When the etch step (*Si)3Si(CH3) + H2O(g) + H2O(g) → (*Si)2Si(CH3)(OH) + *SiH + H2O(g) (H2O breaking the Si-Si back bond, with a second H2O as the proton's relay) on (111) face of silicon with all top-layer atoms singly terminated by CH₃ (1.15 nm² supercell) is calculated with HSE06-D3(BJ)//r²SCAN+rVV10 with a CCSD(T) cluster correction (remark: not checked against measurements), the energy change on co-adsorbing the two unreacted molecules (negative means bound) is -0.42 eV, the reaction energy ΔE_r (free reactants → free products) is 0.90 eV, the final-state energy relative to the separated reactants (products still adsorbed) is 0.61 eV and the E_des of the gaseous product is 0.28 eV.

We ran B3LYP-D4/C-PCM on the intermediate in the aqueous oxidation of the Ge-Si bond of GeH-Si at a corner of a ten-atom cage cut from silicon and capped with H, as on a (111) face, with Si elsewhere (a cluster model of SiGe) by HO2⁻ (3 further explicit waters, etchant at 1 mol/L, multistep oxidation; at this point: with the bond whole) and found that its internuclear distance of the scissile Ge–Si bond to the leaving group is 2.878 Å.

We ran r2SCAN on vacant O site in amorphous In–Ga–Zn oxide (In:Ga:Zn = 1:1:2) (remark: a learned potential made the glass; not checked against measurements) and found that its σ over sites of the lowest single-hop barrier for vacancy migration, charge +2 is 0.30 eV.

We ran ωB97M-V/SMD//B3LYP-D4 on the aqueous cleavage of the Si-N bond of Si(OSi(OH)3)(OH)2-NHSiH3 (a cluster model of nitride with silica on it) by HF2⁻ (3 added explicit waters, c(etchant) = 1 mol/L, along the associative path) (remark: this method missed its lab check) and found that its relative electronic energy of the pre-reactive complex (separated reactants set to zero) is -73.5 kJ mol⁻¹, its ΔE_elec of TS1 (Si-F formation) vs. separated reactants is -50.4 kJ mol⁻¹, its ΔE_elec of the first intermediate (adduct) vs. separated reactants is -72.6 kJ mol⁻¹, its ΔE_elec of transition state TS2 (2-fold H transfer) vs. separated reactants is -36.4 kJ mol⁻¹, its E_el(INT2, adduct) − E_el(separated reactants) is -112.5 kJ mol⁻¹ and its electronic energy of TS3 (Si-N bond cleavage) relative to the separated reactants is -95.3 kJ mol⁻¹.